PBE0-D3(BJ)//ωB97X-D3(BJ) gives the gas-phase dissociation Y(NH2)(NMe2)2 → Y(NMe2)2 + NH2 (remark: not checked against measurements) a bond dissociation energy at 0 K of 3.99 eV. HSE06 gives Ni on C's site in C [Fd-3m] (charge -2, spin 1, about C3v symmetry, nucleus: C with 4 C at 1.52 to 1.55 Å, 3.97 Å from the atom with the most spin, mean of 3 alike) an isotropic ¹³C hyperfine coupling a of 5.27 MHz, an axial ¹³C hyperfine coupling b (A∥ = a + 2b) of 0.65 MHz, a net spin on the atom (in its Voronoi cell) of 0.009 electrons, a net s spin on the atom (in its PAW sphere) of 0.002 electrons and a net p spin on the atom (in its PAW sphere) of 0.005 electrons. PBEsol on rescaled r2SCAN geometries predicts that a free-standing (0001) nanofilm (thickness 2.99 nm) of Ru [P6₃/mmc, no. 194] (14 layers of atoms, upper face decorated with ordered hydrogen adatoms (7.9 nm⁻²), J ∥ [11̄00], T = 300 K) (remark: not checked against measurements) has a ballistic conductance per width (Fermi level shifted by -0.2 eV) of 51.5 G₀/nm, a ballistic conductance per width (Fermi level shifted by -0.1 eV) of 52.8 G₀/nm, a ballistic conductance per width (Fermi level shifted by +0.1 eV) of 55.1 G₀/nm and a ballistic conductance per width (Fermi level shifted by +0.2 eV) of 55.4 G₀/nm. RPBE gives diffusion of the interstitial O along the metastable form of the coincidence interface of Al3Sc(111) with N-terminated wurtzite AlN(000-1) (commensurate 4:13 interface supercell, rotated 13.9°, AlN strained 3.2%/3.2%) (remark: the same calculation in r2SCAN missed its lab check; an idealized interface; the clean interface may be only metastable) a migration barrier (along [10-1]) of 1.20 eV, a migration barrier (along [-12-1]) of 1.20 eV, a migration barrier in the easiest direction minus the bulk's of 0.68 eV and a migration barrier in the easiest direction minus the bulk's, plus the segregation energy of -1.23 eV. HSE06-D3(BJ)//r2SCAN+rVV10 gives the reaction H2 → H* + H* (dissociative adsorption) on bare wurtzite ZnO(10-10) (1.34 nm² cell) a computed gap of the thin slab with its surface states (before the step) of 2.51 eV, a highest occupied level of the slab (before the step, relative to vacuum) of -6.72 eV, a lowest unoccupied level of the slab (before the step, relative to vacuum) of -4.21 eV and a computed gap of the thin slab with its surface states (at the transition state) of 2.55 eV. rev-vdW-DF2 gives a 1T-PtSe₂-monolayer-supported Pd6 cluster (unreacted adsorbed state) (remark: the same calculation in r2SCAN+rVV10 missed its lab check; rests on an intact structure that is metastable against reacting with the surface) an energy of the heaped or upright form less the flat-lying form of 0.10 eV. TASK on r2SCAN geometries gives antimony-doped R3m InGaZnO₄ with a dopant concentration of 1.4×10²¹ cm⁻³ (11.1% of the zinc sites) (layered Ga/Zn ordering, periodically repeated neutral impurities of C_s symmetry, r2SCAN lattice of the pure host crystal, spin-orbit coupling not included) (remark: not checked against measurements; another form is close in energy, and other methods may prefer it) a dopant scattering potential for electrons (rms matrix element times cell volume, between states 0.73 Å⁻¹ apart and 1.51 eV from the band edge) of 150 eV Å³. PBEsol predicts that Ta at the grain boundary of a Σ5 (001) twist bicrystal of fcc Cu (GB solute coverage = 1.56 atoms nm⁻²) (remark: the same calculation in r2SCAN missed its lab check) has a segregation energy from its most stable site in bulk Cu (negative if bound) (most stable site) of -0.49 eV.